* NiBeSi [F-43m]: r2SCAN logarithmic mean energy of the phonons that couple in r2SCAN 14.6 meV, London penetration depth without defects in r2SCAN 32 nm, coherence length without defects in r2SCAN 55 nm, spread of the superconducting gap over the Fermi surface in r2SCAN 27 %, product of λ and the phonons' mean square energy in r2SCAN 656 meV², depairing current density without defects 173 MA/cm²